Calculated properties

[PBE] Ta₂O₅ in Pmmn: mean electron mass = 0.48 electron masses
[GLLB-SC] dreyerite (BiVO₄), +2.4% uniaxial strain along [110]: mean electron mass = 1.59 electron masses
[PBEsol] Sc₂BiSbSe₄Te₂, two-dimensional crystal, -1% biaxial strain in its plane (remark: doubtful): mean electron mass = 0.86 electron masses
[PBEsol] InGa₃Al₃As₇ in Cm, on the lattice of InGa3Al3P7 (remark: doubtful): mean electron mass = 0.31 electron masses
[r2SCAN] Cd₃MnS₄ in Pmm2: mean electron mass = 0.21 electron masses
[PBEsol] InGa2PAs2 in Imm2, -1% biaxial strain in the (001) plane: mean electron mass = 0.03 electron masses
[AM05] Na2TaNbO6 in R3, +0.75% biaxial strain in the (0001) plane (remark: doubtful: the k-points may have missed a band edge, or a crossing of bands): mean electron mass = 2.89 electron masses
[LDA (VWN)] rutile-type SiO₂, at 8 GPa: mean electron mass = 0.47 electron masses [observed: SiO2 (amorphous): electron mass 0.5 m_e (film, tunnelling effective mass, thermally grown thin oxide, Fowler-Nordheim tunnelling)]
[PBE] Mg₃SeTe₂ in P3m1: mean electron mass = 0.19 electron masses
[PBE+D3(BJ)] BaPbF4 in P4/nmm: mean electron mass = 0.61 electron masses
[PBEsol] MgCdSSe in R3m, +2.25% uniaxial strain along [11-20], other dimensions held: mean electron mass = 0.15 electron masses
[PBE+D3(BJ)] S3Cl2 in P21/c (remark: doubtful): mean electron mass = 0.92 electron masses
[PBE] ScInN₂ in C2/m, -0.8% uniaxial strain along [001] (remark: doubtful: the differences between the cells may be largely numerical noise or rounding): mean electron mass = 0.16 electron masses
[PBEsol] tetragonal HfO₂, at 8 GPa: mean electron mass = 0.82 electron masses
[r2SCAN] SnSi₂O₆ in C222: mean electron mass = 0.62 electron masses
[LDA] Zr₃HfO₈ in P4/mmm, at 4.5 GPa: mean electron mass = 0.73 electron masses
[PBE] HfZr₃S₈ in P-42m: mean electron mass = 0.48 electron masses
[GLLB-SC] HfSiO₄ in P-42₁m: mean electron mass = 2.42 electron masses
[PBE] RbOH in Cmcm, +1.5% shear strain between [010] and [001]: mean electron mass = 0.48 electron masses
[PBEsol] ZrGeSi₂O₈ in P3m1: mean electron mass = 0.71 electron masses
[r2SCAN] MgInAlO4 in R3m, +2% uniaxial strain along [1-100]: mean electron mass = 0.32 electron masses
[GLLB-SC] SnSi5C6 in P3m1, -3% uniaxial strain along [1-100]: mean electron mass = 0.44 electron masses
[PBE] InGaScAlO6 in Cm: mean electron mass = 0.35 electron masses
[LDA] AlB₅As₆ in Amm2: mean electron mass = 0.14 electron masses